Computed values

TaW2Mo3Co7 (R3m, #160) by PET-OMat-S (machine-learned potential) => wavenumber of the lowest-lying optical phonon at the Brillouin zone centre (negative if imaginary) 77.56 cm-1
C4H12Br4CuN2 (C2/c, #15), under 12 GPa by HSE06+D3 => wavenumber of the lowest-lying optical phonon at the Brillouin zone centre (negative if imaginary) 45.05 cm-1
MgHg4S4Se (Imm2, #44) by DFT (PBEsol) => wavenumber of the lowest-lying optical phonon at the Brillouin zone centre (negative if imaginary) 17.29 cm-1
Ga4NbSe8 (C2/m) by SevenNet-0 (machine-learned potential) => wavenumber of the lowest-lying optical phonon at the Brillouin zone centre (negative if imaginary) 39.75 cm-1